Calculated properties

[HSE06 ΔSCF on r2SCAN+rVV10 geometries] fluorinated monoclinic HfO2(001), with 7.6 bridging F per nm², surface Hf atom (bonded to 4 O and 2 F, and to F of the adsorbate; 0.9 Å below the adsorbate-free surface's top heavy atom) beside intact adsorbed MoF6, coverage 0.95 per nm² (remark: its lab check passed, but had no case like this; one of several forms of this termination; the surface is metastable, as it has a lower form; partly dissociated, with a bond stretched by over 18%; at best metastable, as a reacted form is lower; less sure for a transition metal in a compound): Hf 4f7/2 CLS relative to the substrate component = 0.31 eV
[G0W0@ωB97X-D3(BJ)//ωB97X-D3(BJ)] gaseous InF(NH2)2, name: diamidofluoroindium (remark: not checked against measurements): electron binding energy of occupied level 8, numbered downward from the highest with degenerate levels taken together = 24.5 eV, electron binding energy of occupied level 9, numbered downward from the highest with degenerate levels taken together = 25.1 eV, electron binding energy of occupied level 10, numbered downward from the highest with degenerate levels taken together = 26.8 eV, electron binding energy of occupied level 11, numbered downward from the highest with degenerate levels taken together = 34.1 eV
[HSE06 ΔSCF on r2SCAN geometries] sapphire (alumina), Ca–Si defect pair (CaAl–SiAl), charge 0, atom: Ca with 6 O at 2.07 to 2.33 Å, part of the defect (remark: such values missed their lab check, which had only other elements): Ca 2p core-level binding energy shift relative to substitutional Ca on the Al site in charge state -1 = 0.55 eV
[r2SCAN+rVV10 with HSE06 band edges] tetragonal MgZnSe2 (P-4m2, no. 115), Rh-on-Zn substitution (RhZn), atomically ordered alloy: zero-phonon transition energy for electron capture by the q = +1 defect = 2.23 eV, lattice relaxation energy for electron capture by the +1 charge state = 0.41 eV, mean phonon energy ħω for electron capture at q = +1 = 25 meV, Huang–Rhys factor S (lower bound, electron capture, q = +1) = 16.3, classical activation energy for non-radiative electron capture by a centre of charge +1 = 2.02 eV, spectral width of the emission at T = 300 K (e⁻ capture, initial q = +1) = 0.36 eV
[optB88-vdW//rev-vdW-DF2] the reaction SiH3CH3* → SiH2CH3* + H* on Si-terminated tetragonal MoSi2(112) precovered with 16.9 F per nm², 1.24 nm² cell (remark: the same calculation in rev-vdW-DF2 missed its lab check on clean surfaces' barriers; the layer has a lower arrangement that the search missed; the surface itself rearranges; the layer rearranges into a higher form than its reference, and a lower one may exist; may include a further rebuilding of the surface; only an estimate, as no saddle converged; it binds differently on the clean surface): transition-state energy relative to that on the clean surface, both referenced to the gas phase = 1.00 eV
[ωB97M-V/C-PCM//B3LYP-D4] aqueous-phase scission of the Si-N linkage of the cluster Si(NH2)F2-N(SiH3)2 (model for Si3N4) by HO2⁻, keeping the anion's O-O bond unbroken, associative attack at 1 molar etchant, with 3 more water molecules included explicitly (remark: this method missed its lab check): G_rel (TS5, H transfer, 25 °C, zero at separated reactants) = -12.8 kJ/mol, G(fifth intermediate, adduct) − G(separated reactants) at 25 °C = -14.1 kJ/mol, ΔG‡ of the Si-N bond-breaking transition state TS6 with respect to the separated reactants at 25 °C = -4.2 kJ/mol, ΔG_PC relative to isolated reactants (T = 25 °C) = -74.8 kJ/mol
[LDA] Sc/V co-substituted HfO2 (monoclinic, P21/c) with cation fractions of 3.12% and 3.12%, respectively, zero stress, one Hf30ScVO64 special quasirandom structure (SQS) (remark: not checked against measurements): energy relative to the polar orthorhombic Pca2_1 phase = -50.3 meV per formula unit
[harmonic transition-state theory on r2SCAN+rVV10//rev-vdW-DF2] the reaction O3* → O2* + O* on Rh(211) precovered with 2.8 CH2CHCH2 per nm², 1.07 nm² cell (remark: the same calculation in rev-vdW-DF2 missed its lab check on clean surfaces' barriers; an adsorbed state may be short-lived; it may split as it lands; the layer rearranges into a higher form than its reference, and a lower one may exist; no saddle, as the path falls straight to the products; the slab's lower magnetic state isn't used): log10 of the forward rate coefficient in s⁻¹ at 200 °C = 13.0, log10 of the forward rate coefficient in s⁻¹ at 300 °C = 13.1, log10 of the forward rate coefficient in s⁻¹ at 400 °C = 13.1
[LAK ΔSCF on r2SCAN geometries] amorphous InGaZnO4 (cooled at 270 K/ps), nearest metal to an H on metal at an O vacancy holding one H (charge -1; with two electrons trapped on metals) (remark: not checked against measurements; a learned potential made the glass; most sites may ionize in a larger cell; some sites aren't minima in HSE06; some sites include a lasting rearrangement of the glass; most sites are probably less stable than at charge +1): 1-standard-deviation spread of the Ga 2p XPS chemical shift over the 14 sites at which that atom is gallium = 0.24 eV
[r2SCAN with half a core hole] indium zinc oxide (amorphous, 1 In per 5 Zn), O atom (neighbours Zn at 2.04 Å (which has 4 O), Zn at 2.06 Å (4 O), Zn at 2.07 Å (4 O), In at 2.36 Å (6 O), In at 2.52 Å (6 O)), defect-free, melt-quenched sample 5, broadened by 1 eV, energy scale aligned to the experimental peak of ZnO (remark: such values missed their lab check; a learned potential made the glass): leading-edge position of the O K-edge XAS at σ_abs = 0.25 Mb = 531.48 eV, centroid energy of the O K-edge absorption spectrum between 528 and 548 eV = 538.20 eV, photon energy of the 1st of 2 absorption maxima at the oxygen K edge = 533.3 eV, hν at the 2nd of 2 O K-edge absorption maxima = 537.8 eV
[r2SCAN] gallium zinc oxide (amorphous, 1 Ga per 2 Zn), Zn atom (bonded to 4 O; 3.96 Å from the defect) at an O vacancy (charge +2; the missing O was bonded to 1 Ga and 3 Zn; nearest metals Zn at 2.5 Å, Zn at 2.7 Å, Zn at 2.8 Å, Zn at 2.9 Å and Ga at 3.0 Å) (remark: not checked against measurements; a learned potential made the glass; includes a lasting rearrangement of the glass; without the cell's charged background, about 0.2 eV higher per unit of positive charge; with the core hole its sign may differ): initial-state ΔBE(Zn 1s) vs. the Zn mean in the defect-free film = -0.26 eV, defect-induced initial-state shift in the Zn 1s binding energy of the same atom = -0.14 eV
[PBEsol (partly with r2SCAN force constants) + T-matrix and Boltzmann transport] 4H-silicon carbide, Ru-on-Si substitution (RuSi), polytype 4H, site Si_h, q = +1, unpaired electrons: 1, N_def = 1E20 cm^-3, carrier scattering excluded, direction-averaged (remark: the same calculation in r2SCAN missed its lab check on dopants that give free carriers; leaves out scattering by the defect's spin or reorientation; rough, as its electronic state depends on the k-points; the force constants are rough; sensitive to a small gap between the defect's levels): lattice thermal conductivity κ_L at 300 K in the mass-only approximation for defect scattering = 175 W m⁻¹ K⁻¹
[LAK on r2SCAN geometries] AlP (F-43m) with Ge on 1.56% of the P sites (3.8×10²⁰ cm⁻³), periodic array of neutral dopants, at the undoped r2SCAN lattice, site symmetry 3m, no spin-orbit coupling (remark: not checked against measurements; another form is close in energy, and other methods may prefer it; one dopant per cell can't show mixed charge states): number of mobile carriers per dopant in the bands of the host = 0.00
[binary-encounter-Bethe (BEB) theory on G0W0 levels//ωB97X-D3(BJ)] gaseous SnCl2(NH3), name: amminedichlorotin (remark: not checked against measurements): Maxwell-averaged electron ionisation rate coefficient ⟨σv⟩ at T_e = 2 eV = 5.8e-16 m³/s, Maxwell-averaged electron ionisation rate coefficient ⟨σv⟩ at T_e = 3 eV = 4.4e-15 m³/s, Maxwell-averaged electron ionisation rate coefficient ⟨σv⟩ at T_e = 5 eV = 2.6e-14 m³/s, Maxwell-averaged electron ionisation rate coefficient ⟨σv⟩ at T_e = 10 eV = 1.2e-13 m³/s
[PBEsol] K-doped polar orthorhombic HfO2 (Pca2₁) with K on 6.25% of cation sites and charge-compensating vacancies on 4.69% of O sites, 0 GPa, Hf30K2O61 quasirandom supercell, single configuration, single domain, 1-axis on the long axis, 3-axis on the polarization vector as defined from cubic fluorite (remark: not checked against measurements; the polar phase is strongly distorted): piezoelectric tensor component e33 = -1.25 C/m², piezoelectric tensor component e31 = -1.02 C/m², piezoelectric tensor component e32 = -1.29 C/m², piezoelectric tensor component e15 = -0.08 C/m², piezoelectric tensor component e24 = 0.48 C/m²
[r2SCAN with HSE06 band edges] YAG garnet, Au interstitial (Au_{i}), at the chemical-potential limit giving the lowest formation energy, Δμ(Au) = 0 eV (elemental reference) (remark: a lower state may be missing; an unsure finite-size correction; not checked against measurements): formation energy E_f of the defect with charge +5 for a Fermi level at the top of the valence band = -0.21 eV, formation energy E_f of the defect with charge +4 for a Fermi level at the top of the valence band = -0.01 eV, formation energy E_f of the defect with charge +3 for a Fermi level at the top of the valence band = 0.01 eV
[rev-vdW-DF2] the reaction Al(CH3)2Cl* → Al(CH3)Cl* + CH3* on Al-terminated RuAl(100) precovered with 1.9 PF3 per nm², 1.07 nm² cell (remark: the surface itself rearranges): r(Al···C) of the scissile bond in the transition structure = 3.71 angstrom, rigid-slab imaginary frequency at the first-order saddle point, given as a positive number = 145 1/cm, total net Bader charge of the adsorbed species in the TS geometry = -0.37 e, change in forward activation energy on including zero-point energy = -0.05 eV
[r2SCAN + transition-state theory] F_O in amorphous In-Ga-Zn-O (In:Ga:Zn = 2:1:3), site-averaged (remark: a learned potential made the glass; not checked against measurements; a lower hop is often missed; one hop doesn't show how mobile it is): log10 of the lowest-barrier hop rate per second, charge +1, F moving to another site, at 100 °C = -12.4, log10 of the lowest-barrier hop rate per second, charge +1, F moving to another site, at 250 °C = -5.3, log10 of the lowest-barrier hop rate per second, charge +1, F moving to another site, at 400 °C = -1.3
[r2SCAN on r2SCAN+rVV10 geometries] fluorinated bixbyite Y2O3(111) with a bridging fluorine density of 3.1 × 10¹⁴ cm⁻², surface Y atom (bonded to 5 O, and to O of the adsorbate; 1.4 Å below the adsorbate-free surface's top heavy atom) beside reacted acetylacetone (enol) (split into C5H7O2 (on Y) and H (on O)), θ = 0.52 nm⁻² (remark: other products may be lower): Bader effective charge of yttrium in the ground state = 2.22 e, net Bader charge of the core-ionized yttrium atom, core-hole charge included = 2.52 e
[HISS] zinc-blende indium phosphide, Mn-on-In substitution (MnIn), net magnetization 4 μB (q = 0), 5 μB (q = -1) (remark: such values missed their lab check): vertical emission energy for radiative electron capture at charge state 0 = 1.51 eV, optical ionization energy (vertical) for hole detrapping from charge 0 = 0.22 eV
[HSEsol] zircon-type hafnium silicate, Al–B defect pair (AlSi–BSi), global-minimum configuration found for each charge state (remark: the pair may not be bound; not checked against measurements): relaxation volume for q = -2, E_F at the VBM = -0.9 Å^3, relaxation volume ΔV_rel of the -2 charge state, Fermi energy at the conduction band edge = -8.1 Å^3, formation energy shift per percent of tensile biaxial (001) strain, q = -2, at E_F = E_V = 48 meV/%, lowest slope of formation energy vs. tensile strain among defect orientations, uniaxial stress along [100], charge -2, Fermi level at the valence band maximum = 22 meV/%, upper limit over orientations of the formation energy vs. tensile strain slope, uniaxial stress along [100], charge -2, Fermi energy at the valence band edge = 24 meV/%
[rev-vdW-DF2] reaction Ta(N(CH3)2)4(NH)* + H* → Ta(N(CH3)2)3(NH)* + HN(CH3)2* on N-terminated ε-TaN(10-11) (remark: this method missed its lab check): activation energy relative to the separately adsorbed reactants = 2.22 eV
[r2SCAN] HfZrO4 (Pc), La on Zr's site next to a vacancy of O, polar orthorhombic phase, Hf and Zr in alternate (001) planes, charge -1, on the O site with 2 Zr at 2.04 to 2.16 Å and 1 Hf at 2.13 Å (remark: the vacancy's electrons may be shared out unevenly): q_Bader(O) for one atom 2.4 Å from the defect center = -1.31 e, average Bader charge of 2 O atoms 2.6 Å from the defect center = -1.35 e, q_Bader(O) for one atom 2.7 Å from the defect center = -1.31 e, q_Bader(Zr) for one atom 2.8 Å from the defect center = 2.20 e, q_Bader(Hf) for one atom 2.8 Å from the defect center = 2.15 e, average Bader charge of 2 O atoms 2.9 Å from the defect center = -1.34 e
[r2SCAN] trigonal Pt2Al3 (P-3m1, no. 164), free-standing (0001) slab, 1.04 nm thick,, 10 atomic planes, both surfaces ending in Al 0.97 Å above the adjacent Pt plane as cut: separation of atomic planes 1 and 2 from the top after relaxation = 0.820 angstrom, separation of atomic planes 2 and 3 from the top after relaxation = 0.816 angstrom, separation of atomic planes 3 and 4 from the top after relaxation = 0.976 angstrom